A (0001) slab of ilmenite-type NiMnO$_3$ (R$\bar{3}$) was studied in r²SCAN+U, where its ionisation energy equals 5.78 eV.

A (001) slab of orthorhombic LiSrBS$_3$ (Pnma) was studied in r²SCAN, where its ionisation energy equals 5.63 eV.

Within r²SCAN, a (10$\bar{1}$0) slab of hexagonal InAl$_2$N$_3$ (P6$_3$mc) is found to have an ionisation energy of 4.73 eV.

Within r²SCAN, a (100) slab of monoclinic Sr$_4$PI$_5$ (C2/m) is found to have an ionisation energy of 4.94 eV.

A (30$\bar{1}$) slab of monoclinic Mg$_2$Ge$_2$As$_3$P (C2) was studied in r²SCAN, where its ionisation energy equals 5.31 eV.

Within r²SCAN+U, a (001) slab of popovite (Cu$_5$O$_2$(AsO$_4$)$_2$) is found to have an ionisation energy of 7.43 eV.

A (10$\bar{1}$2) slab of hexagonal Ba$_3$(BO$_3$)As (P6$_3$/mmc) was studied in r²SCAN, where its ionisation energy equals 1.93 eV.

Within GGA-PBEsol, a (11$\bar{1}$) slab of monoclinic GeSi$_2$O$_6$ (C2/c) is found to have an ionisation energy of 8.26 eV.

A (001) slab of tetragonal MgZnSnO$_4$ (P4$_1$22) was studied in r²SCAN, where its ionisation energy equals 6.34 eV.

A (13$\bar{3}$) slab of monoclinic Na$_2$ZrO$_3$ (C2/c) was studied in r²SCAN, where its ionisation energy equals 5.13 eV.

A (11$\bar{2}$0) slab of rhombohedral ordered HgSe$_{0.8}$S$_{0.2}$ (R3m) was studied in r²SCAN, where its ionisation energy equals 5.53 eV.

Within r²SCAN+rVV10, the (0001) surface of AlSbO3 (R-3) is found to have an ionisation energy of 5.39 eV.

Within r²SCAN+rVV10, the (110) surface of LiGaSe2 (I-42d) is found to have an ionisation energy of 6.27 eV.

A (010) slab of orthorhombic CdGaON (Pca2$_1$) was studied in r²SCAN+rVV10, where its ionisation energy equals 5.06 eV.

A (001) slab of tetragonal Cs$_3$Ca$_2$F$_7$ (I4/mmm) was studied in r²SCAN, where its ionisation energy equals 6.38 eV.

The (10-2) surface of Pb2VO2(SeO3)2Cl (P21) was studied in r²SCAN, where its ionisation energy equals 6.93 eV.